Computed values

## triclinic Li4Mn3Ti2O10 in P-1
r2SCAN+U results
E_f: -2.53 eV/atom

## hexagonal Ba3(BO3)As in P63/mmc
r2SCAN+rVV10 results
E_f: -2.58 eV/atom

## HfZrSeS5 in Pm
optB86b-vdW results
E_f: -1.28 eV/atom

## monoclinic niobia (Nb2O5) in C2/m
hybrid DFT (HSE06) results
E_f: -2.67 eV/atom
lab value: Nb2O5 (phase not stated): formation enthalpy -1900 kJ/mol (298 K)

## Ni4B3 in Pnma
DFT-PBEsol results
E_f: -0.34 eV/atom
lab value: formation enthalpy -179.1 kJ/mol (orthorhombic, 298 K)

## monoclinic Sr16Ni15IrO48 in Cm
r2SCANh results
E_f: -1.93 eV/atom

## rhombohedral ordered Hf0.5Zr1.5C in R-3m
DFT (r2SCAN) results
E_f: -0.72 eV/atom

## rhombohedral Sr2Rh3Zn in R-3m
DFT-PBEsol results
E_f: -0.30 eV/atom

## orthorhombic HfTi2Ge in Cmcm
DFT-PBEsol results
E_f: -0.55 eV/atom

## cubic argentous oxide, spin-paired calculation
DFT (r2SCAN) results
E_f: -0.15 eV/atom
lab value: Ag2O (Pn-3m): formation enthalpy -31.1 kJ/mol (298.15 K)

## monoclinic BaRh2Si2 in P21/c
DFT (r2SCAN) results
E_f: -0.96 eV/atom

## rhombohedral Ba4HfO6 in R-3c
DFT (r2SCAN) results
E_f: -3.12 eV/atom

## orthorhombic Pb2MgO5 in Cmcm
DFT (r2SCAN) results
E_f: -1.43 eV/atom

## cubic Sc4RhCu3 in Im-3m
DFT (r2SCAN) results
E_f: -0.46 eV/atom

## orthorhombic NaCuHfSe3 in Pnma
DFT (r2SCAN) results
E_f: -1.23 eV/atom

## triclinic Rh7Te10 in P-1
r2SCAN+rVV10 results
E_f: -0.44 eV/atom

## monoclinic Ho8NiCu8Pb7 in Cm, spin-paired calculation
DFT (r2SCAN) results
E_f: -0.45 eV/atom

## rhombohedral terbium monobromide (TbBr) in R-3m
r2SCAN+rVV10 results
E_f: -1.46 eV/atom

## rhombohedral Zr2Ti2C3 in R-3m
DFT (r2SCAN) results
E_f: -0.84 eV/atom

## tetragonal MgPd5Te in P4/mmm
DFT (r2SCAN) results
E_f: -0.47 eV/atom

## trigonal Ni7RhO16 in P-3m1
r2SCAN+U+rVV10 results
E_f: -0.67 eV/atom

## triclinic Li8CuTa7O24 in P1
DFT (r2SCAN) results
E_f: -2.54 eV/atom

## Mn5Ge in P-3m1
DFT (r2SCAN) results
E_f: -0.05 eV/atom

## monoclinic Ca4FeNi2C5 in C2/m
r2SCAN+rVV10 results
E_f: -0.21 eV/atom